Computed values

Compound & System & Method & Remark & Arrhenius activation energy of molecular desorption (250 °C) [eV] & Log10 of the prefactor of molecular desorption in s⁻¹ (250 °C) & Log10 of the rate constant of molecular desorption in s⁻¹ (150 °C) & Log10 of the rate constant of molecular desorption in s⁻¹ (250 °C) & Log10 of the rate constant of molecular desorption in s⁻¹ (350 °C) \\
\hline
amorphous HfO₂ surface bearing 6.7 OH groups per nm² & diethylzinc adsorbed on a full inhibitor layer of (dimethylamino)trimethylsilane (bound by SiMe3(NMe2) + H* → SiC3H9* + C2H7N; 2.5 per nm²), less one molecule per cell,, 1.19 nm² periodic slab model & transition-state theory on r²SCAN+rVV10 & not checked against measurements; one patch of a glass that a learned potential made; with estimated vibrations & 0.98 & 18.0 & 6.3 & 8.6 & 10.1 \\